r2SCAN+rVV10 gives a PbZr0.5Ti0.5O3(001) thin-film capacitor (polar tetragonal P4mm phase) with TiN(001) electrodes at zero bias (short circuit) (16 cation planes thick, ending in (Zr,Ti)O2 below and PbO above, ordered alloy, rock-salt TiN strained to fit the film, abrupt single-domain model, polarized away from the top interface, at the interface that the polarization points away from) (remark: not checked against measurements; the electrode is strained by up to 5.5%) an O(film)–Ti(electrode) contacts per unit interface area of 6.3 per nm², a minimum distance between O in the film and Ti in the electrode of 1.76 Å, an interatomic distance averaged over O(film)···Ti(electrode) contacts of 1.78 Å, a Pb(film)–Ti(electrode) contacts per unit interface area of 31.4 per nm², a minimum distance between Pb in the film and Ti in the electrode of 3.12 Å and an interatomic distance averaged over Pb(film)···Ti(electrode) contacts of 3.56 Å.